Simulation summary

Task: estimate the harmonic transition-state theory on RPBE//rev-vdW-DF2 result for CNH* → NH* + C* on Si-terminated CoSi2(111) (remark: the surface itself rearranges).
Answer: log10 of the rate constant of the forward reaction in s⁻¹ at 200 °C -9.5, log10 of the rate constant of the forward reaction in s⁻¹ at 300 °C -6.0, log10 of the rate constant of the forward reaction in s⁻¹ at 400 °C -3.5 and 300 °C reverse rate constant per site at unit coverages, log10(k/s⁻¹) 7.4